Calculated properties

Within r2SCAN, monoclinic K₃Rb₂IO₆ [#12] (remark: has imaginary modes) is found to have a min. phonon freq. (imag. as negative) of -46 cm^-1, an upper limit of the phonon spectrum of 645 cm^-1 and a highest LO phonon frequency at Γ of 645 cm^-1.
hexagonal Sn₂Ca₃S₇ [#173] (600 K) was studied in r2SCAN+rVV10, where its 3rd-order/2nd-order force ratio in percent for thermal displacements with classical statistics equals 27, its percentage of the inverse lifetime of heat-carrying phonons due to four-phonon collisions equals 12 and its percent of lattice heat conduction due to interband phonon tunneling equals 24.
Within r2SCAN + spin-orbit coupling, electrons in the conduction band of pyrochlore Hf₂Y₂O₇ is found to have a Seebeck coefficient (1e+18 cm⁻³ doping, 300 K) of -445 uV/K, a Seebeck coefficient (1e+19 cm⁻³ doping, 300 K) of -252 uV/K, a Seebeck coefficient (1e+20 cm⁻³ doping, 300 K) of -92 uV/K and a Seebeck coefficient (1e+21 cm⁻³ doping, 300 K) of -23 uV/K.
Within r2SCAN, orthorhombic Ti₃Zr₂Pb₅O₁₅ [#25] is found to have an effective LO phonon energy ħω_LO of 51 meV.